When Mg2RuSn [P63/mmc] is calculated with r2SCAN, the E_f is -0.18 eV atom⁻¹.
We ran PET-OMat-S (machine-learned potential) on InGaB2N4 [I-42m] and found that its elastic stiffness c44 is 148.3 GPa, its isotropic Poisson ratio (VRH) is 0.244, its estimated Vickers hardness (empirical correlation) is 20.31 GPa, its isotropic aggregate V_P is 8.282 km s⁻¹, its transverse sound velocity v_t of the polycrystalline aggregate is 4.817 km s⁻¹ and its Debye temperature (elastic) is 754.2 K.
We ran PBEsol on tetragonal Au4LiNi [P4/mmm, No. 123] and found that its volume is 15.1 Å3/atom.
When orthorhombic BeCdSSe [Pmn2_1, No. 31] ((001)-plane biaxial strain: +1.6%) is calculated with r2SCAN, the static dielectric constant κ is 9.2.
We ran r2SCAN on tetragonal Nb3W2 [I4/mmm, No. 139] and found that its mass density is 12.60 g/cm^3, its nearest-neighbor distance averaged over all atoms is 2.785 Å, its lattice parameter a is 3.238 Å, its c-axis length is 16.25 Å and its average distance from the Nb site to its first coordination shell is 2.960 Å.
We ran RPA@r2SCAN on Cd2SnGeN4 [I-4] and found that its E_f is 0.05 eV atom⁻¹.
We ran PBEsol on rhombohedral F6SrTi [R-3m, No. 166] (remark: without LO-TO splitting) and found that its highest-frequency Γ mode without LO–TO splitting is 619 cm⁻¹.
We ran r2SCAN on tetragonal Au4Ti [I4/m, No. 87] (uniaxial strain ∥ [100]: +0.75%) and found that its volume is 17.0 Å3/atom.